CCC adsorbed on Al/Ir-terminated IrAl(110)
functional: rev-vdW-DF2
shortest C–Ir bond length between adsorbate and surface: 1.86 Å
adsorbate C–C bond length: 1.33 Å

Ti(0001) with one Ti atom 2.2 Å below the surface replaced by Cl, Cl moves off-site on relaxation
functional: rev-vdW-DF2
remark: magnetic, but relaxed without spin; a whole plane shifted sideways, so it may depend on the slab's size; metastable, as a structure with a displaced host atom lies lower
h_Cl above the clean-surface top atomic plane: -2.65 Å
off-site displacement of Cl: 0.84 Å
minimum Cl–Ti interatomic distance: 2.41 Å
Cl Bader charge: -1.18 e
maximum relaxation distance of any host atom: 1.40 Å

gas-phase ion-pair formation e⁻ + Ge(OH)(dmap) → Ge(OH)⁻ + dmap⁺ (rearranged) + e⁻, dmap: 1-dimethylamino-2-propoxo
functional: PBE0-D3(BJ)//ωB97X-D3(BJ)
remark: not checked against measurements
0 K thermochemical threshold energy: 8.54 eV

B$_{4}$C (tetraboron carbide) (Cm, monoclinic), C-site As (As$_{C}$), substitutional site 2a, coordination number 6 with B ligands, mean bond length at the site 1.74 Å
functional: r2SCAN with HSE06 band edges
remark: the host's gap may be too narrow; this method missed its lab check
(+/-) transition level above the valence band: 3.17 eV
(+/-) transition level below the conduction band: 0.63 eV

Ge-terminated Si(001)-(2×1), clean apart from the reaction site, with Ge as the top atomic layer, reaction PH* → P* + H* (decomposition of an adsorbed fragment; the group's H moves to a surface Ge atom that is bonded to its site) bridging neighbouring atoms of two dimers in one row (Ge and Ge), 2.36 nm² simulation cell
functional: HSE06-D3(BJ)//r2SCAN+rVV10
remark: not checked against measurements; the surface rearranged as it relaxed
reaction energy to the product at the most stable site found: -0.84 eV

wurtzite BeO (P63mc), H migration by the interstitial mechanism, path: the lowest for long-range travel within one plane, charge -1
functional: PBEsol
remark: not checked against measurements
activation energy for migration: 1.35 eV
migration volume ΔV$_{m}$ = ∂E$_{m}$/∂P: 3.6 Å3
dE_m/dε for in-plane biaxial strain, (001) plane (ε > 0 in tension): -5 meV/%
minimum strain derivative of the migration barrier over orientations, uniaxial stress along [100] (tensile strain positive): -2 meV/%
highest change in migration barrier per unit tensile strain over all orientations, uniaxial stress along [100]: -1 meV/%

formation of Cl* and H* from HCl* on Si-terminated tetragonal MoSi$_{2}$(112) precovered with 9.7 × 10¹⁴ N atoms/cm², periodic surface cell of 1.24 square nanometres
functional: RPBE//rev-vdW-DF2
remark: the surface itself rearranges; an adsorbed state may be short-lived; only a state on top of the layer, and a chemisorbed one may have been missed; the layer has a lower arrangement that the search missed; the barrier may be too high, as the path starts above the reactants' lowest state; may include a further rebuilding of the surface
forward activation barrier from the adsorbed reactant: 0.71 eV

monolayer SnTe in the SnS structure, subjected to +2% biaxial strain, after structural optimization of a polar input geometry
functional: r2SCAN
remark: not checked against measurements
valence-band maximum (VBM) vs. vacuum above the slab: -4.573 eV
CBM energy referenced to the top-surface vacuum level: -3.395 eV